First-principles data

reaction Mo(N(CH3)2)4* → Mo(N(CH3)2)3* + N(CH3)2* on Mo(110) precovered with 9.1 NH per nm², cell cross-section 1.75 nm^2 / harmonic transition-state theory on rev-vdW-DF2 (remark: this method missed its lab check on clean surfaces' barriers; the layer rearranges into a higher form than its reference, and a lower one may exist; the barrier may be too high, as the path starts above the reactants' lowest state; may be too fast, as any rise to the separated fragments isn't counted) / log10 k_fwd (s⁻¹) at 200 °C 5.6 / log10 k_fwd (s⁻¹) at 300 °C 6.8 / log10 k_fwd (s⁻¹) at 400 °C 7.6